{"compound": "GeSi4C5", "space_group": "P3m1", "system": "-0.5% biaxial strain in the (0001) plane", "method": "PBE+D3", "electron effective mass [electron masses]": 0.34}
{"compound": "Rb2KAsF6", "space_group": "Fm-3m", "system": "on the lattice of Rb2KInF6", "method": "PBEsol", "remark": "doubtful", "electron effective mass [electron masses]": 1.28}
{"compound": "BaSrZr2O6", "space_group": "Imm2", "method": "PBEsol", "electron effective mass [electron masses]": 0.65}
{"compound": "Li8S3O", "space_group": "Pm-3m", "system": "+2.25% (001) biaxial strain, out-of-plane dimension fixed", "method": "PBE", "electron effective mass [electron masses]": 0.46}
{"compound": "In2GeSiO7", "space_group": "Cm", "method": "PBEsol", "electron effective mass [electron masses]": 0.29}
{"compound": "cubic perovskite PbSnO3", "space_group": "Pm-3m", "method": "LDA", "electron effective mass [electron masses]": 0.22}
{"compound": "MgZnSi2O6", "space_group": "Pmc21", "method": "LDA", "electron effective mass [electron masses]": 0.36}
{"compound": "Bi2Te2Se", "system": "two-dimensional crystal, biaxial strain ε_∥ = +2%", "method": "PBE+D3(BJ)", "electron effective mass [electron masses]": 0.09}
{"compound": "scheelite-type AgTcO4", "method": "r²SCAN+SOC", "electron effective mass [electron masses]": 1.10}
{"compound": "Ba2H3NO6", "space_group": "P-62m", "system": "at the lattice parameters of Sr2H3NO6", "method": "LDA", "electron effective mass [electron masses]": 3.32}
{"compound": "InGaN2", "space_group": "Cm", "system": "-2.25% (010) biaxial strain, out-of-plane dimension fixed", "method": "PBEsol", "electron effective mass [electron masses]": 0.09}
{"compound": "LiAlO2", "space_group": "P41212", "system": "+0.5% (001) biaxial strain", "method": "PBE", "electron effective mass [electron masses]": 0.47}
{"compound": "LiCuS", "space_group": "P63/mmc", "method": "PBE", "electron effective mass [electron masses]": 0.16}
{"compound": "La3TaO7", "space_group": "Cmmm", "system": "+1% (001) biaxial strain, out-of-plane dimension fixed", "method": "PBE", "remark": "doubtful", "electron effective mass [electron masses]": 0.88}
{"compound": "Al4As3Sb", "space_group": "R3m", "method": "r²SCAN", "electron effective mass [electron masses]": 0.33}
{"compound": "Ba3HfTi2O9", "space_group": "P4mm", "method": "RPBE", "electron effective mass [electron masses]": 0.66}